Ce3 Ni1 Pb2 Pt2 Sn1 (space group Amm2) | DFT (r2SCAN) | μ_0M_s 0.17 T | spin polarization at the Fermi level 42 %
antiperovskite Co3SnC (space group Pm-3m) | DFT (r2SCAN) | electric field gradient (EFG) V_zz at cobalt nuclei 1.04 ×10²¹ V/m² | asymmetry parameter of the electric field gradient at Co 0.00 | unsigned quadrupole coupling constant (QCC) of Co 10.6 MHz | max. NQR freq. (Co) 2.27 MHz | electric field gradient (EFG) V_zz at tin nuclei 0.00 ×10²¹ V/m² | electric field gradient (EFG) V_zz at carbon nuclei 0.00 ×10²¹ V/m²
K3ZnIn3Br8 (space group R-3m) | r2SCAN+rVV10 | electric field gradient (EFG) V_zz at potassium nuclei 1.32 ×10²¹ V/m² | asymmetry parameter of the electric field gradient at K 0.53 | unsigned quadrupole coupling constant (QCC) of K 1.93 MHz | max. NQR freq. (K) 1.01 MHz | electric field gradient (EFG) V_zz at zinc nuclei -0.121 ×10²¹ V/m² | asymmetry parameter of the electric field gradient at Zn 0.00
Cu2F3 (space group P-1) | r2SCAN+U | average volume per atom 12.6 Å³/atom
F4 H8 Mg1 N2 (space group P2_1/c) | r2SCAN+rVV10 | K_0 52 GPa
Ni2 Sn1 Sr1 (space group Pmma) | DFT (r2SCAN) | ΔH_f -0.28 eV atom⁻¹
Br8 Cs1 Sb1 Zn2 (space group R-3) | r2SCAN+rVV10 | CBM effective mass 0.93 m_0
Ga3 Nb1 Pd12 (space group P4/mmm) | DFT (r2SCAN) | perceptual lightness L* 84 | CIE a* -1 | b* 4 | chroma C* 4